DFT results

Sn incorporated in Ge(001) at ε = +0.3% under Te exposure with Δμ(Te) = −0.42 eV | LDA | surface energy (E_surf): 0.878 J/m^2 | mean surface stress: -0.327 N/m | chemical-potential margin to the nearest phase boundary: 0.18 eV | segregation energy E_seg: -0.538 eV
Ni₅Pr₄Ba [No. 63] | PBEsol (remark: 4f moments left out) | magnetization M: 0.00 μB per atom